Calculated properties

According to CAM-B3LYP, Pb4Sn4Se2Te5S (C2/m) (remark: doubtful: the cell and its end members may not have kept one structure) has an E_mix (ref. Pb2Sn2SeTe3 and Pb2Sn2SeS3, both Cmmm) of 7.759 meV/atom.

According to vdW-DF2, Pb4Sn4Se2Te3S3 (No. 12) (remark: doubtful: it includes the strain energy of another functional's geometry) has an E_mix (ref. Pb2Sn2SeTe3 and Pb2Sn2SeS3, both Cmmm) of 23.18 meV/atom.